First-principles data

Mo adatom on MoSi2(110) (C11b, Mo/Si termination), ideal bulk termination
functional: r2SCAN + transition-state theory with r2SCAN vibrations
remark: this method missed its lab check on pure metals' adatoms; its lowest form is Mo on Si's site plus Si adatom; uses lower magnetic states in which it wasn't relaxed; this ideal face wouldn't be stable in equilibrium; may not be converged with the cell's size
decimal logarithm of the thickness-weighted surface mass diffusivity δD in cm³/s at 100 °C, across [-110], in the stoichiometric crystal: -59.7
decimal logarithm of the thickness-weighted surface mass diffusivity δD in cm³/s at 300 °C, across [-110], in the stoichiometric crystal: -42.3
decimal logarithm of the thickness-weighted surface mass diffusivity δD in cm³/s at 400 °C, across [-110], in the stoichiometric crystal: -37.5